Computed values

Crystal & Method & Interfacial energy [J/m²] \\
\hline
Ir2P on AlGaN2(000-1) & DFT-r2SCAN & 1.84 \\
Zr$_2$Rh on top of Cd$_2$SeTe(001) & DFT-r2SCAN & -0.47 \\
Sn on top of Ga$_2$AsP(110) & DFT-r2SCAN & 0.60 \\
La$_2$Ni$_3$ on top of AlN(10$\bar{1}$0) & DFT-r2SCAN & 1.31 \\